HSE06 at r2SCAN's lattice gives C on P's site next to Se on P's site in zinc-blende InP (space group F-43m) (charge 0, Cs symmetry) an average C–In bond length (4 bonds of the defect C, 64-site supercell, single k-point) of 2.223 Å.